First-principles data

## Yb4As3 in I-43d
MS2 results
near-Fermi-level density of states (DOS, window half-width ≈ 0.4 eV): 0.619 states/eV per atom

## TaW2S4Se2 in Cm, neutral Se vacancy (next to 1 Ta and 2 W), 27-atom cell
r²SCAN+D3(BJ) results
near-Fermi-level density of states (DOS, window half-width ≈ 0.4 eV): 0.380 states/eV per atom

## GeSiC in Cm, neutral C vacancy (site 1 of 2), 36-atom cell, from the pure elements
r2SCAN results
E_form: 0.15 eV

## Li2TlMnBr6 in P-1, neutral Br vacancy (site 3 of 3), 30-atom cell
r²SCAN+rVV10 results
M_tot per cell: 13 Bohr magnetons
maximum site-projected spin moment: 4.408 Bohr magnetons